Computed values

compound & space group & system & method & remark & result & measured \\
\hline
B$_2$AsP & No. 33 & - & a fit to the RPA's screening (on r²SCAN's bands) & - & inverse range of the screening 1.38 Å⁻¹ & - \\
KIn$_3$Ga$_2$O$_8$ & No. 166 & - & r2SCAN & - & volume 12.3 Å³/atom & - \\
LiLa$_2$YTa$_2$O$_8$F$_4$ & No. 2 & - & r2SCAN & - & bulk modulus 116 GPa & - \\
Ni$_2$B & No. 64 & (201) slab, spin-restricted & r2SCAN & - & work function 4.98 eV & - \\
Ti$_4$Al$_2$Bi & No. 69 & - & r2SCAN & - & net moment 0.55 μB/atom & - \\
RhOs$_3$Te$_8$ & No. 148 & (11-20) slab & r2SCAN & - & surface energy 1.03 J/m2 & - \\
PbCd$_2$O$_4$ & No. 55 & - & HSE06 & - & calculated band gap 1.16 eV & PbCd2O4 (amorphous): optical gap 1.8 eV \\
MgAl$_2$O$_4$ spinel & No. 227 & - & r²SCAN+rVV10 & - & energy of formation -3.30 eV/atom & formation enthalpy -552.6 kcal/mol (spinel, 298.15 K, equilibrium) \\
Cd$_2$Al$_2$S$_5$ & No. 164 & - & r2SCAN & - & net moment 0.00 μB/atom & - \\
Mg3W2O10 & Pbcn & - & r²SCAN+U & - & energy of formation -2.36 eV/atom & - \\
SrNiO$_2$ & No. 15 & - & HSE06 & - & calculated least direct gap 3.74 eV; calculated band gap with spin-orbit coupling 3.74 eV & - \\
Pd$_2$GaAlOs$_4$As$_4$Te$_6$ & No. 2 & (100) slab, slab: large & the study of adsorption in HSE06+D4 (starting from r²SCAN+rVV10's structures) & - & adsorption energy of CO by HSE06+D4 -0.73 eV & - \\
CsTi$_3$Pb$_2$Bi$_3$ & No. 164 & - & r²SCAN+rVV10 & the magnetic order is undecided & largest atomic moment 0.72 μB; magnetisation 0.10 T; size of the spin polarisation at Fermi level 38 %; lead of parallel spins over the best other order 1 meV per magnetic atom & - \\
Mg2IrCu3 & R-3m & (10-11) surface & RPBE & - & adsorption energy of C by RPBE 2.56 eV & - \\
CsZr$_{14}$S$_{12}$ & No. 65 & - & r2SCAN & - & volume 20.9 Å³/atom & - \\
V6TcRh & I4/mmm & (213) surface & r2SCAN & - & surface energy 3.28 J/m2 & - \\